Computed values

Calculations on a Co interstitial defect in zinc-blende SiGe [F-43m] (an ordered alloy, charge 0, spin 3/2, about Td symmetry, nucleus: Si with 4 Ge at 2.40 Å, 4.61 Å from the atom with the most spin, mean of 12 alike) with DFT-HSE06 (remark: the isotropic part lacks core polarization) yield a principal ²⁹Si hyperfine value (smallest in size) of -2.44 MHz, a principal ²⁹Si hyperfine value (middle in size) of -2.85 MHz and a principal ²⁹Si hyperfine value (largest in size) of -4.16 MHz.
With DFT-HSE06, we obtain for Ga on Si's site next to Sc on Si's site in 4H-SiC [P63mc] (4H polytype, charge -1, spin 1/2, on the hexagonal site of Si and the quasi-cubic site of Si, about Cs symmetry, nucleus: Si with 4 C at 1.87 to 1.89 Å, 4.51 Å from the atom with the most spin, mean of 2 alike) (remark: the isotropic part lacks core polarization) a principal ²⁹Si hyperfine value (smallest in size) of -2.14 MHz, a principal ²⁹Si hyperfine value (middle in size) of -2.44 MHz and a principal ²⁹Si hyperfine value (largest in size) of -8.21 MHz.
Calculations on the complex formed by Se on a lattice site and a Cl interstitial defect in Si (charge 0, spin 1/2, about Cs symmetry, nucleus: Si with 4 Si at 2.36 to 2.37 Å, 5.84 Å from the atom with the most spin, mean of 2 alike) with DFT-HSE06 (remark: probably depends on the cell's size; sensitive to the k-mesh; the isotropic part lacks core polarization) yield a principal ²⁹Si hyperfine value (smallest in size) of -21.4 MHz, a principal ²⁹Si hyperfine value (middle in size) of -21.5 MHz and a principal ²⁹Si hyperfine value (largest in size) of -22.0 MHz.
With DFT-HSE06, we obtain for a Mn dopant on a Hf site in HfSiO4 [I4_1/amd] (charge -2, spin 5/2, about D2d symmetry, nucleus: Si with 4 O at 1.60 to 1.64 Å, 3.0 Å from the atom with the most spin, mean of 2 alike) (remark: the isotropic part lacks core polarization) a principal ²⁹Si hyperfine value (smallest in size) of 0.62 MHz, a principal ²⁹Si hyperfine value (middle in size) of 0.78 MHz and a principal ²⁹Si hyperfine value (largest in size) of -0.93 MHz.
With DFT-HSE06, we obtain for the complex formed by a N dopant on an O site and a Si dopant on a Zr site in baddeleyite (ZrO2) (charge 0, spin 1/2, on the O site with 4 Zr at a mean 2.21 Å, about C1 symmetry, nucleus: Si with 3 O at 1.65 to 1.70 Å and 1 N at 1.77 Å, part of the defect, 1.77 Å from the atom with the most spin) (remark: this charge is never the stable one; the isotropic part lacks core polarization) a principal ²⁹Si hyperfine value (smallest in size) of 37.8 MHz, a principal ²⁹Si hyperfine value (middle in size) of 39.0 MHz and a principal ²⁹Si hyperfine value (largest in size) of 41.3 MHz.
Calculations on the complex formed by a Hf dopant on a Si site and a missing N atom in β-Si3N4 [P6_3/m] (charge -2, spin 1/2, on the N site with 3 Si at a mean 1.74 Å, about Cs symmetry, nucleus: Si with 4 N at 1.68 to 1.76 Å, 3.06 Å from the atom with the most spin) with DFT-HSE06 (remark: the isotropic part lacks core polarization) yield a principal ²⁹Si hyperfine value (smallest in size) of -3.92 MHz, a principal ²⁹Si hyperfine value (middle in size) of -4.63 MHz and a principal ²⁹Si hyperfine value (largest in size) of -12.6 MHz.